When a Mo<sub>7</sub>Nb<sub>3</sub>(010) slab (space group C2/m) is calculated with r²SCAN+rVV10, the surface energy σ is 3.22 J/m². We ran r2SCAN meta-GGA on KAsS2 (space group Cc) and found that its enthalpy of formation is -0.77 eV atom⁻¹. We ran DFT (PBEsol) on BiSn<sub>2</sub>Ga (space group I-42d) and found that its shear modulus G is 18 GPa and its modulus of elasticity in tension is 47 GPa. When GaIrLi (space group P6<sub>3</sub>/mmc) is calculated with r2SCAN meta-GGA, the magnetic moment is 0.00 Bohr magnetons per atom. When the (221) surface of L12 TiPd3 (space group Pm-3m) is calculated with r2SCAN meta-GGA, the surface energy σ is 1.94 J/m². We ran DFT (HSE06) on wolframite-type manganese(II) tungstate (start: HSE06) and found that its HSE06 starting-point band gap for G0W0 is 3.34 eV. When interstitial nitrogen (N<sub>i</sub>) in SnNi<sub>2</sub> (space group P6<sub>3</sub>/mmc) is calculated with r2SCAN meta-GGA (remark: with the framework broken), the interstitial nitrogen binding energy is -1.54 eV. When a W<sub>3</sub>Ti(001) slab (space group Immm) is calculated with RPBE (remark: on the TiW side of (001), with the saddle 0.07 eV below the gas), the dissociative adsorption barrier of gas-phase H<sub>2</sub>O (RPBE) is 0.00 eV.